DFT results

3R-MoSSe (R3m, No. 160), nanosheet, 3 layers by PBE+D3(BJ) (remark: doubtful) → E_vac − E_CBM 3.57 eV
rhombohedral NbSiC2 (R3m, No. 160), (11-20) facet, 4.8 Å film by DFT-PBEsol → average DOS within approximately ±0.2 eV of the Fermi level 0.264 states/eV per atom